First-principles data

HSE06 gives the carbon–magnesium complex (C_{N}–Mg_{B}) in BN in F-43m, #216 (charge -1, spin 1/2, about C3v symmetry, nucleus: B with 4 N at 1.56 to 1.57 Å, 2.71 Å from the atom with the most spin, mean of 3 alike) (remark: in a test radical the isotropic part was over 25% off the all-electron value) a boron-11 hyperfine tensor eigenvalue closest to zero of -0.85 MHz, a boron-11 HFC principal value (second largest in magnitude) of -1.53 MHz, a principal ¹¹B hyperfine coupling constant with the largest absolute value of 2.16 MHz and a core spin-polarisation contribution to the ¹¹B Fermi contact term of 0.20 MHz.